Simulation summary

r2SCAN predicts that CsCuF₅ in Immm has a volume per atom of 16.2 Å³ per atom.
r2SCAN predicts that Cr₂Ir in Fd-3m has a ΔHf of 0.05 eV atom⁻¹.
r2SCAN gives Ni₉In₂Sb in P4/mmm an orbital-resolved DOS at EF for Ni 3d (eV⁻¹ per Ni atom) of 0.67, an orbital-resolved DOS at EF for In 5s (eV⁻¹ per In atom) of 0.069, an orbital-resolved DOS at EF for In 5p (eV⁻¹ per In atom) of 0.099, an orbital-resolved DOS at EF for Sb 5s (eV⁻¹ per Sb atom) of 0.010 and an orbital-resolved DOS at EF for Sb 5p (eV⁻¹ per Sb atom) of 0.12.
r2SCAN gives Tl₂HfW₃O₁₂ in R-3m a ΔHf of -2.35 eV atom⁻¹.